LAK predicts that CuAlSnSe4 (space group I-4) (+2% biaxial strain in (001), no Poisson relaxation) has an energy relative to the unstrained cell of 4.704 meV/atom and a mean in-plane stress, positive in tension of 1.491 GPa.
LDA predicts that ordered CdS0.25Se0.25Te0.5 (space group R3m) ((0001) in-plane biaxial strain of +0.5%) has an energy relative to the unstrained cell of 0.382 meV/atom and a mean in-plane stress, positive in tension of 0.416 GPa.
GGA-PBEsol gives open-framework Si (Si24) (space group Cmcm) (+0.8% uniaxial strain along [010]) an energy relative to the unstrained cell of 0.739 meV/atom and a uniaxial stress, positive in tension of 1.405 GPa.
GFN1-xTB (tight binding) predicts that 3R-WS2 ((0001) in-plane biaxial strain of +2.4%) (remark: doubtful: it relaxed to a cell whose proportions differ from the given one's by over 8%) has an energy relative to the unstrained cell of 14.07 meV/atom and a mean in-plane stress, positive in tension of 5.322 GPa.
GGA-PBEsol predicts that ordered Cd0.5Zn0.5Te (space group Pmm2) ((001) in-plane biaxial strain of -1%) has an energy relative to the unstrained cell of 1.009 meV/atom and a mean in-plane stress, positive in tension of -0.529 GPa.
r²SCAN predicts that Mg3Hf2TiIr3Ga3 (space group Imm2) ((001) in-plane biaxial strain of +2.4%) has an energy relative to the unstrained cell of 6.523 meV/atom and a mean in-plane stress, positive in tension of 2.844 GPa.
PBEsol+D3 gives BiSeO (space group I4/mmm) (-1% [001] uniaxial strain) an energy relative to the unstrained cell of 0.649 meV/atom and a uniaxial stress, positive in tension of -1.021 GPa.
BLYP predicts that ZnV2O6 (space group C2) (+3.6% [010]/[001] shear strain) has an energy relative to the unstrained cell of 1.815 meV/atom and a shear stress of 1.099 GPa.
r²SCAN predicts that YAgSeS (space group P3m1) ((0001) in-plane biaxial strain of -1%) has an energy relative to the unstrained cell of 1.608 meV/atom and a mean in-plane stress, positive in tension of -1.044 GPa.
r2SCAN+D3(BJ) gives 3R-MoS2 (space group R3m) (+1.2% shear strain between [1-100] and [0001]) an energy relative to the unstrained cell of 0.144 meV/atom and a shear stress of 0.222 GPa.
GGA-PBEsol gives RbInSe (space group Cmcm) (+1% uniaxial strain along [010]) an energy relative to the unstrained cell of 0.403 meV/atom and a uniaxial stress, positive in tension of 0.382 GPa.
rigid-ion Morse (force field) gives MgAl2O4 spinel (space group Fd-3m) (-2% biaxial strain in the (110) plane) an energy relative to the unstrained cell of 8.621 meV/atom and a mean in-plane stress, positive in tension of -7.328 GPa.
PET-OMAD-S (machine-learned potential) predicts that RbMgH2F (space group P4/mmm) (uniaxially strained by +2.25% along [110], zero transverse strain) has an energy relative to the unstrained cell of 1.785 meV/atom and a uniaxial stress, positive in tension of 1.824 GPa.
r²SCAN predicts that K2Ba2BiSb (space group P-4m2) (-0.75% biaxial strain in the (100) plane) has an energy relative to the unstrained cell of 0.581 meV/atom and a mean in-plane stress, positive in tension of -0.261 GPa.
GGA-PBEsol gives Pb2O3 (space group P21/c) (+1% [100] uniaxial strain) an energy relative to the unstrained cell of 0.529 meV/atom and a uniaxial stress, positive in tension of 1.092 GPa.
GGA-PBEsol predicts that ordered In0.375Ga0.625P0.25As0.75 (space group R3m) ((0001) in-plane biaxial strain of +0.8%) has an energy relative to the unstrained cell of 1.297 meV/atom and a mean in-plane stress, positive in tension of 1.068 GPa.